crystal, system, functional, remark, atoms-in-molecules (AIM) charge on N in the ground state [e], "N Bader charge (core-hole state, incl. hole charge) [e]"
bare AlN(10-10), "surface N atom (bonded to 3 Al, and to B of the adsorbate; level with the adsorbate-free surface's top heavy atom) beside reacted B2H6 (rearranged), coverage 1.08 per nm²", r2SCAN on r2SCAN+rVV10 geometries, other products may be lower, -2.36, -1.75